Bi2SbSe3 in P-3m1, neutral native Bi interstitial (Bi_i), 36-site supercell, all Δμ = 0 relative to the elemental phases by r2SCAN+D3(BJ) -> formation energy E_f 2.1 eV
CaMgGe in P31m, neutral Mg vacancy, 27-atom cell, from the pure elements by SCAN+rVV10 (remark: doubtful: it includes the strain energy of another functional's geometry) -> formation energy E_f 1.7 eV
Sn3GeSi2 in I-4m2, neutral O interstitial (O_i), 30-site supercell, all Δμ = 0 relative to the elemental phases by DFT-LDA (remark: doubtful: it includes the strain energy of another functional's geometry) -> formation energy E_f -2.8 eV
Ga7AlAs2Sb6 in Cm, neutral vacant As site (Va_As) (next to 4 Ga), 32-site supercell, all Δμ = 0 relative to the elemental phases by r2SCAN meta-GGA -> formation energy E_f 3.2 eV
AgCu2SbSe4 in I-42m, neutral Ag-on-Se antisite (Ag_Se), 32-site supercell, all Δμ = 0 relative to the elemental phases by HSE06 hybrid DFT (remark: doubtful: it includes the strain energy of another functional's geometry) -> formation energy E_f 1.5 eV
MgRuAs (magnesium ruthenium arsenide) in Pnma, neutral Mg-on-Ru antisite (Mg_Ru), 24-site supercell, all Δμ = 0 relative to the elemental phases by DFT (PBEsol) -> formation energy E_f 0.8 eV
YLuS3 (yttrium lutetium sulfide) in Cmcm, neutral native Lu interstitial (Lu_i), 30-site supercell, all Δμ = 0 relative to the elemental phases by SOGGA (remark: doubtful: it includes the strain energy of another functional's geometry) -> formation energy E_f 1.1 eV
La-Ir-Pd-Al compound La2Ir3PdAl4 in P-4m2, neutral Al-on-Pd antisite (Al_Pd), 40-site supercell, all Δμ = 0 relative to the elemental phases by r2SCAN+SOC (remark: doubtful: it includes the strain energy of another functional's geometry) -> formation energy E_f 1.3 eV
Zr6NbC7 in R-3m, neutral C vacancy (site 4 of 4), 42-atom cell, from the pure elements by HSE06 hybrid DFT (remark: doubtful: it includes the strain energy of another functional's geometry) -> formation energy E_f 0.8 eV
HfTiV8Si6 (hafnium titanium vanadium silicide) in C2, neutral vacant vanadium site (Va_V), 32-site supercell, all Δμ = 0 relative to the elemental phases by r2SCAN meta-GGA -> formation energy E_f 2.8 eV
TaVO5 (tantalum vanadium oxide) in Pmc2_1, neutral vacant O site (Va_O) (site 2 of 5), 28-site supercell, all Δμ = 0 relative to the elemental phases by TM (remark: doubtful: it includes the strain energy of another functional's geometry) -> formation energy E_f 5.2 eV
WP2 in C2/m, neutral P interstitial, 36-atom cell, W-rich by BEEF-vdW (remark: doubtful: it includes the strain energy of another functional's geometry) -> formation energy E_f 4.9 eV
K2AsHF6 in P1, neutral vacant F site (Va_F) (site 5 of 6), 30-site supercell, all Δμ = 0 relative to the elemental phases by HSE06 hybrid DFT -> formation energy E_f 4.4 eV
scheelite-type scandium vanadate, neutral vacant vanadium site (Va_V), 24-site supercell, all Δμ = 0 relative to the elemental phases by r2SCAN+D3(BJ) -> formation energy E_f 15.9 eV
Ca-Zn-Ga compound Ca6Zn5Ga in Cmmm, neutral vacant Zn site (Va_Zn) (site 1 of 3), 36-site supercell, all Δμ = 0 relative to the elemental phases by r2SCAN meta-GGA -> formation energy E_f 0.6 eV
La-Pt-Ni-In compound La3Pt2NiIn3 in P31m, neutral Ni-on-Pt antisite (Ni_Pt), 27-site supercell, all Δμ = 0 relative to the elemental phases by r2SCAN+rVV10 -> formation energy E_f 1.9 eV
TaNbGe4 (tantalum niobium germanide) in C2/m, neutral vacant Ge site (Va_Ge) (next to 5 Ge, 3 Nb and 2 Ta), 48-site supercell, all Δμ = 0 relative to the elemental phases by HSE06 hybrid DFT (remark: doubtful: it includes the strain energy of another functional's geometry) -> formation energy E_f 3.0 eV
Ba2PdAu6Si in R-3m, neutral Ba interstitial, 30-atom cell, from the pure elements by WC (remark: doubtful: it includes the strain energy of another functional's geometry) -> formation energy E_f -0.2 eV
Sr-Ca-Ni-Zn compound SrCaNiZn in R3m, neutral Ca-on-Zn antisite (Ca_Zn), 28-site supercell, all Δμ = 0 relative to the elemental phases by SevenNet-l3i5 (machine-learned potential) -> formation energy E_f 1.4 eV
Mn2TiCrTe6 (manganese titanium chromium telluride) in R3, neutral vacant Mn site (Va_Mn) (next to 1 Cr and 6 Te), 30-site supercell, all Δμ = 0 relative to the elemental phases by DFT (PBEsol) -> formation energy E_f 0.2 eV
BaRhO6I in P312, neutral H interstitial (H_i), 27-site supercell, all Δμ = 0 relative to the elemental phases by DFT-LDA -> formation energy E_f -1.1 eV
In-Sn-Bi compound In9SnBi2 in P4/mmm, neutral vacant In site (Va_In) (site 2 of 4), 24-site supercell, all Δμ = 0 relative to the elemental phases by DFT (PBEsol) (remark: doubtful) -> formation energy E_f 0.3 eV
Pt-Sn-Bi compound Pt9Sn2Bi in P4/mmm, neutral vacant Pt site (Va_Pt) (site 3 of 4), 24-site supercell, all Δμ = 0 relative to the elemental phases by r2SCAN meta-GGA -> formation energy E_f 0.6 eV
Ta-W-Mo compound Ta6WMo in I4/mmm, neutral Mo-on-W antisite (Mo_W), 32-site supercell, all Δμ = 0 relative to the elemental phases by r2SCAN+SOC (remark: doubtful: it includes the strain energy of another functional's geometry) -> formation energy E_f -0.3 eV
Ta-Ni compound TaNi in P4/mmm, neutral C interstitial (C_i), 32-atom supercell, Ni-rich conditions by r2SCAN meta-GGA -> formation energy E_f 0.2 eV
Hf8C5N3 in R-3m, neutral C vacancy (site 1 of 3), 32-atom cell, from the pure elements by DFT (PBEsol) -> formation energy E_f 1.7 eV
Zr2PdSb3 in P-4m2, neutral Pd vacancy, 24-atom cell, from the pure elements by PET-OMAD-S (machine-learned potential) -> formation energy E_f 1.1 eV
MnAt2 in C2/m, neutral native Mn interstitial (Mn_i), 36-atom supercell, Mn-rich conditions by rVV10 -> formation energy E_f 2.3 eV
Si6Ge5Sn in Pm, neutral vacant Si site (Va_Si) (site 1 of 6), 24-site supercell, all Δμ = 0 relative to the elemental phases by DFT (PBEsol) -> formation energy E_f 2.4 eV
La2Ir3CoSi4 in P-4m2, neutral Si-on-Ir antisite (site 1 of 3), 30-atom cell, from the pure elements by PET-OMat-S (machine-learned potential) -> formation energy E_f 1.8 eV
Sc-Co-Au compound ScCo4Au in F-43m, neutral Sc-on-Au antisite (Sc_Au), 24-site supercell, all Δμ = 0 relative to the elemental phases by DFT (PBEsol) -> formation energy E_f -1.0 eV
Pt-Au compound PtAu4 in I4/m, neutral native Pt interstitial (Pt_i), 30-atom supercell, Pt-rich conditions by OFR2 (remark: doubtful: it includes the strain energy of another functional's geometry) -> formation energy E_f 3.0 eV